Computed values

Calculations on the initial uptake of tetrakis(dimethylamido)hafnium after the inhibitor N,N-dimethylaniline (100 Pa; a full layer wherever it stays) on clean W(110) vs. a-Si₃N₄ bearing 4.3 NH₂/nm² and 4.3 NH/nm² (precursor partial pressure 10 Pa) with transition-state theory on rev-vdW-DF2//r2SCAN+rVV10 (no better than guessing on published processes) (remark: this method missed its lab check on sticking probabilities; first steps on ideal surfaces, not a film's selectivity; one patch of a glass that a learned potential made; the slab has a lower form; this approach missed its lab check on selectivity; uptake on W(110) is rough) yield a log10(R_W(110)/R_Si₃N₄) for uptake at 150 °C of -14.6, a log10(R_W(110)/R_Si₃N₄) for uptake at 250 °C of -11.8 and a log10(R_W(110)/R_Si₃N₄) for uptake at 350 °C of -9.9.